DFT results

crystal; space group; system; method; remark; result; observed
RhNi2Cu2; I4/mmm, tetragonal; -; vdW-DF-C09; -; net magnetic moment 0.3 μB/atom; -
Hf5CN4; R-3m, rhombohedral; -; r2SCAN; doubtful: it includes the strain energy of another functional's geometry; formation energy -1.9 eV/atom; -
6H-silicon carbide; P63mc, hexagonal; -; PBE; doubtful: it includes the strain energy of another functional's geometry; energy relative to the P3m1 structure -0.14 meV/atom; -
RbBi2; Fd-3m; -; revPBE; doubtful: the k-mesh, or the interpolation on it, may be too coarse; density of states within about 0.2 eV of the Fermi level 0.669 states/eV per atom; -
Ni4Ta4Ge7; I4/mmm; -; PBE; -; formation energy -0.3 eV/atom; -
bismuth telluride; R-3m, rhombohedral; -0.75% (0001) biaxial strain; HSE06@PBE; -; theoretical smallest direct gap 0.555 eV; unstrained Bi2Te3 (R-3m): smallest direct gap = 0.18 eV
Mg5Eu9Ni4; P4/mmm, tetragonal; -; PBE+U; -; largest spin moment on one atom 6.820 μB; -
ferroelectric sodium nitrite; -; (100)-plane biaxial strain: -3.6%, cell clamped out of plane; LDA; -; "energy relative to the unstrained cell 12.02 meV/atom; mean in-plane stress, positive in tension -4.645 GPa"; -
InGa3Sb4; P3m1, trigonal; -; r2SCAN; -; volume 30 Å³/atom; -
PbSnC2; P3m1, trigonal; -; r2SCAN; -; volume 17 Å³/atom; -
LaBiAl2O6; R32, rhombohedral; -1% (0001) biaxial strain; MACE-MPA-0 (machine-learned potential); -; volume 11 Å³/atom; -
Na2Mn2PAs; P4mm; -; PBE; -; volume 19 Å³/atom; -